Q: What does WC give for Ca2NiCu (R3m)?
A: The lowest optical phonon at the zone centre (negative if imaginary) is 122.3 cm⁻¹.